DFT (PBEsol) gives AgVI4 (C2, monoclinic) an average V-site bond length (4 nearest neighbors) of 2.565 Å.